First-principles data

## Ga4AlP5 (Imm2), (100) surface, 7.8 Å film
PBE results
mean NN distance: 2.355 Å
separation of the film's two opposite outermost atomic planes: 6.284 Å
min. internuclear distance: 2.340 Å

## VSiC2 (P3m1), (11-20) surface, 4.7 Å film
PBE results
mean NN distance: 1.852 Å
separation of the film's two opposite outermost atomic planes: 3.324 Å
min. internuclear distance: 1.799 Å

## Cu2SnS3 (Cc), (010) surface, 11.4 Å film
PBEsol results
mean NN distance: 2.282 Å
separation of the film's two opposite outermost atomic planes: 9.885 Å
min. internuclear distance: 2.199 Å

## w-AlN, (10-10) surface plane, d_slab = 10.8 Å
r2SCAN results
mean NN distance: 1.834 Å
separation of the film's two opposite outermost atomic planes: 8.866 Å
min. internuclear distance: 1.761 Å